First-principles data

(100)-oriented BiCoLa3 surface (space group I4/mcm, #140), slab thickness = 14.9 Å by DFT-r2SCAN -> specific surface energy 0.79 J/m2